With PET-OMat-S (machine-learned potential), we obtain for BaCoRhAsP [C222] (2 + 2 superlattice) an enthalpy of formation of -0.79 eV/atom.
Calculations on CoHfNiZr [Amm2] with r²SCAN yield an enthalpy of formation of -0.37 eV/atom.
With r²SCAN, we obtain for Cu2GaInO4 [R-3m] (2/2 superlattice) an enthalpy of formation of -1.36 eV/atom.
Calculations on AlCo2 [Fd-3m] with GGA-PBEsol yield an enthalpy of formation of -0.16 eV/atom.